First-principles data

rhombohedral scandium copper phosphide (ScCu4P2) in R-3m, #166, (11-20) face, film 7.8 angstroms in thickness by HSEsol (remark: doubtful: it includes the strain energy of another functional's geometry) => surface formation energy 1.31 J/m2